According to HSE06, Co₃Fe (space group P4/mmm) (fixed FeRu₃ cell) has a calculated E_gap of 0.00 eV.
According to PET-OMat-S (machine-learned potential), CsRbMg2SbP (space group P-3m1) has a min. optical phonon freq. at Γ (imag. as negative) of 23.59 cm^-1.
At the MACE-MPA-0 (machine-learned potential) level, Al₅Co₂Ni₂Rh (space group P4/mmm) shows a K_0 of 184 GPa.
According to TASK, 4H-SnS2 (space group P63mc) has a median optical transition energy of 6.806 eV.